First-principles data

compound & symmetry & system & functional & remark & result \\
\hline
indium(III) phosphide (InP) & - & H_{i}–Mg_{In}, charge 0, C3v symmetry, local vibrational mode: the 2nd highest of 8, shared by the defect's H and Mg, 2-fold degenerate & PBEsol at r2SCAN's lattice & the cell may be too small & harmonic wavenumber (64-site cell, one k-point) 446 cm-1 \\
2H-tungsten diselenide & P63/mmc, hexagonal & O_{Se}–O_{Se}, 2H polytype, at the measured lattice, charge 0, D3h symmetry, local vibrational mode: the highest of 4, shared by the defect's O and O & PBEsol & - & harmonic wavenumber 658 cm-1 \\
α-Al2O3(0001) (hydroxylated, bridging OH: 15.3 nm⁻²) & - & band of the bend of OH bonded to two Al (the 3rd highest in wavenumber of 3 such; one mode per cell) at the reacting site after the step O-H* + O-Hf(OH)3* → (O)2Hf(OH)2* + H2O (earlier: HfCl4 binds at O-H and loses Cl as HCl, then H2O replaces the grafted group's Cl with OH, releasing HCl (three times)), 1.4 nm² cell & rev-vdW-DF2 & such values missed their lab check in r2SCAN+rVV10; the product may have lower forms; less sure, as it couples to atoms that were held & harmonic wavenumber 881 cm-1 \\
4H-silicon carbide & - & vanadium at the Si position adjacent to antisite C on the Si sublattice, 4H polytype, charge -1, C1 symmetry, local vibrational mode: the 3rd highest of 5 found about its light atoms, mostly of atoms other than the defect's C, in a phonon gap & PBEsol at r2SCAN's lattice & its lab check passed, but had no case like this; the defect has a further local mode, which wasn't calculated & harmonic wavenumber (96-site cell, one k-point) 703 cm-1 \\
amorphous InGaZnO4 with 6.9 OH per nm² & - & band of the antisymmetric deformation of CH3 bonded to Sn (4 modes per cell) at the reacting site after the step O-SnMe3* + H2O → O-SnMe2(OH)* + CH4 (earlier: SnMe4 binds at O-H and loses Me as CH4), 1.2 nm² cell & r2SCAN+rVV10 & such values missed their lab check in r2SCAN+rVV10; one small patch, and a learned potential made the glass; the product may have lower forms & harmonic wavenumber (intensity-weighted mean) 1442 cm-1; harmonic wavenumber with D in place of H 1043 cm-1 \\
GaAs(110), with one OH on each top Ga and one H on each top As & - & band of the O-H stretch of OH bonded to Ga (the lower in wavenumber of 2 such; one mode per cell) at the reacting site after the step O-H* + SiMe3(NMe2) → O-SiMe3* + HNMe2, 1.4 nm² cell & r2SCAN+rVV10 & the product may have lower forms & harmonic wavenumber 3727 cm-1; anharmonic wavenumber (Morse estimate) 3535 cm-1; harmonic wavenumber with D in place of H 2714 cm-1 \\
ZnTe & F-43m & Al on Zn's site next to a vacancy of Te, charge +1, Cs symmetry, local vibrational mode: the 3rd highest of 4 & RPBE at r2SCAN's lattice & the structure may be metastable in r2SCAN & harmonic wavenumber (64-site cell, one k-point) 230 cm-1 \\
β-Si3N4(0001) functionalized with NH2 at 6.0/nm² and NH at 6.0/nm² & - & band of the Si-N stretch of NH2 bonded to Hf and Si (4 modes per cell) at the reacting site after the step N-H* + Hf(OMe)4 → N-Hf(OMe)3* + MeOH, 1.5 nm² cell & rev-vdW-DF2 & such values missed their lab check in r2SCAN+rVV10; the product may have lower forms & harmonic wavenumber (intensity-weighted mean) 798 cm-1 \\
bare W(110) & - & band of the symmetric W-N stretch of N bonded to two C and two W (mixed with the motion of the slab's own bonds; one mode per cell) at the reacting site after the step SiMe3(NMe2) → SiMe3* + NMe2*, 1.1 nm² cell & rev-vdW-DF2 & such values missed their lab check in r2SCAN+rVV10; the product may have lower forms & harmonic wavenumber 301 cm-1 \\
(2×1) reconstruction of clean Si(001) & - & band of the As-H stretch of AsH2 bonded to Si (the higher in wavenumber of 2 such; one mode per cell) at the reacting site after the step AsH3(g) → AsH2* + H* (at the two atoms of one dimer (bare Si and bare Sn)), 2.4 nm² cell & r2SCAN+rVV10 & the product may have lower forms & harmonic wavenumber 2148 cm-1; anharmonic wavenumber (Morse estimate) 2069 cm-1; harmonic wavenumber with D in place of H 1529 cm-1 \\
amorphous SiO2 with 4.1 OH per nm² & - & band of the Si-O stretch of OH bonded to Si (mixed with the motion of the slab's own bonds; the lower in wavenumber of 2 such; one mode per cell) at the reacting site after the step O-H* + O-HfI3* → (O)2HfI2* + HI (earlier: HfI4 binds at O-H and loses I as HI), 1.5 nm² cell & r2SCAN+rVV10 & such values missed their lab check in r2SCAN+rVV10; one small patch, and a learned potential made the glass; the product may have lower forms & harmonic wavenumber 952 cm-1; harmonic wavenumber with D in place of H 929 cm-1 \\
bare Ir(111) surface & - & band of the Ir-O stretch of O bonded to Ir and Mo (one mode per cell) at the reacting site after the step MoO2Cl* → MoO2* + Cl* (earlier: MoO2Cl2 dissociates at its bond to Cl), 1.0 nm² cell & PBEsol & such values missed their lab check in r2SCAN+rVV10; the product may have lower forms & harmonic wavenumber 374 cm-1 \\
zincblende SiGe & F-43m, cubic & V_{Si}–P_{Ge}, an ordered alloy, charge +1, C3v symmetry, local vibrational mode: the only one, 2-fold degenerate & PBEsol at r2SCAN's lattice & - & harmonic wavenumber (64-site cell, one k-point) 425 cm-1 \\
bare Ru(0001) surface & - & band of the scissor of CH2 bonded to O and Ru (one mode per cell) at the reacting site after the step OMe* → H2C=O* + H* (earlier: OMe is adsorbed alone), 1.0 nm² cell & PBEsol & such values missed their lab check in r2SCAN+rVV10; the product may have lower forms & harmonic wavenumber 1375 cm-1 \\
clean (001) surface of Si0.25Ge0.75, 2×1-reconstructed & - & band of the symmetric B-H stretch of BH2 bonded to Si (one mode per cell) at the reacting site after the step BH3(g) → BH2* + H* (at the two atoms of one dimer (bare Si and bare Si)), 2.5 nm² cell & rev-vdW-DF2 & the product may have lower forms & harmonic wavenumber 2496 cm-1 \\
hydroxylated monoclinic HfO2(-111), with 2.3 terminal OH and 2.3 bridging OH per nm² & - & band of the symmetric Mo-F stretch of F bonded to Mo (one mode per cell) at the reacting site after the step O-MoF5* + H2O → O-MoF4(OH)* + HF (earlier: MoF6 binds at O-H and loses F as HF), 1.3 nm² cell & PBEsol & such values missed their lab check in r2SCAN+rVV10; other bonds also changed, which the equation doesn't show; the product may have lower forms & harmonic wavenumber 666 cm-1 \\